Computed values

GGA-PBEsol predicts that the barium strontium titanium oxide BaSrTi₂O₆ (Cm, monoclinic) (+1.6% biaxial strain in the (010) plane, other dimensions held) (remark: doubtful) has a reciprocal of the direction-averaged inverse hole effective mass of 1.276 mₑ.